DFT results

ordered Cd0.2Zn0.8Se(100) (I-4) by r²SCAN+rVV10 -> surface energy per unit area 0.66 J/m²
Ti3Ga2N(211) (P4132) by r²SCAN -> surface energy per unit area 2.04 J/m²
Mg4GeN4(111) (P-1) by r²SCAN -> surface energy per unit area 1.44 J/m²
Ag2ZnSiSe4 (I-4), (001) surface by r²SCAN (remark: may be polar) -> surface energy per unit area 0.50 J/m²
V2Cu(10-1) (P21/m) by r²SCAN -> surface energy per unit area 2.34 J/m²
MnFeB(100) (C2/m) by r²SCAN -> surface energy per unit area 2.31 J/m²
Ru4ZnP2(100) (Pnma) by RPBE -> surface energy per unit area 1.41 J/m²
InGa2N3(310) (Cmc21) by r²SCAN -> surface energy per unit area 1.69 J/m²
Hg2CdSe2S(010) (Cm) by r²SCAN+rVV10 -> surface energy per unit area 0.38 J/m²
Pd3S2(01-12) (R32) by RPBE -> surface energy per unit area 0.35 J/m²
Pb16Zr12Ti3OsO48(010) (P1) by r²SCAN -> surface energy per unit area 1.16 J/m²
Nb6RuPd(312) (Pm-3) by r²SCAN -> surface energy per unit area 2.62 J/m²
ordered Bi2Se1.5S1.5(001) (Pmc21) by r²SCAN+D4 -> surface energy per unit area 0.25 J/m²
Zr3As(231) (P42/n) by r²SCAN+rVV10 -> surface energy per unit area 2.01 J/m²
Zr3O2(10-10) (R-3c) by r²SCAN -> surface energy per unit area 1.87 J/m²
L10 MnPt(112) by r²SCAN -> surface energy per unit area 2.07 J/m²
Ir3Ge4(40-1) (C2/m) by r²SCAN -> surface energy per unit area 1.36 J/m²
ordered Ga0.75Al0.25N(013) (Pm) by r²SCAN+rVV10 -> surface energy per unit area 2.31 J/m²
Mn3GaN(310) (Pm-3m) by r²SCAN -> surface energy per unit area 1.34 J/m²
Ca2NiGa(0001) (R3m), ISPIN = 1 by r²SCAN -> surface energy per unit area 0.30 J/m²
Au9Si2O8(NO3) (P1), (1-12) surface by r²SCAN -> surface energy per unit area 0.29 J/m²
Ba4Cu2Sc2O9 (Fmmm), (001) surface by r²SCAN -> surface energy per unit area 0.88 J/m²
LiInO2 (I41/amd), (001) surface by r²SCAN+rVV10 -> surface energy per unit area 1.13 J/m²
AgCd2AlTe4(101) (I-42m) by r²SCAN -> surface energy per unit area 0.33 J/m²